Br₃Cd₃ClF₂ (space group Fmm2) | optB88-vdW | Cd₃F₂Br₄–Cd₃F₂Cl₄ mixing energy (I4/mmm endmembers as reference) -0.362 meV atom⁻¹
BrCd₃Cl₃F₂ (space group Fmm2) | DFT (PBEsol) (remark: doubtful: the cell and its end members may not have kept one structure) | Cd₃F₂Br₄–Cd₃F₂Cl₄ mixing energy (I4/mmm endmembers as reference) 0.370 meV atom⁻¹